[r²SCAN+rVV10] Rb2CeBr8 (rubidium cerium bromide) [No. 12]: monolayer thickness t (top to bottom atomic plane) = 3.77 Å, layer-to-layer distance in the crystal = 5.49 Å, closest interlayer contact distance = 3.75 Å
[r²SCAN+rVV10] YPSe3S [No. 2]: monolayer thickness t (top to bottom atomic plane) = 5.56 Å, layer-to-layer distance in the crystal = 7.15 Å, closest interlayer contact distance = 3.65 Å
[r²SCAN+rVV10] Ag2MgP2S6 [C2/c]: monolayer thickness t (top to bottom atomic plane) = 3.45 Å, layer-to-layer distance in the crystal = 6.59 Å, closest interlayer contact distance = 3.35 Å
[r²SCAN+rVV10] Ba-Ni-Cu compound Ba2Ni2Cu [No. 166]: monolayer thickness t (top to bottom atomic plane) = 4.85 Å, single-layer strain on separation from the parent crystal = 0.5 %, layer-to-layer distance in the crystal = 9.13 Å, closest interlayer contact distance = 4.18 Å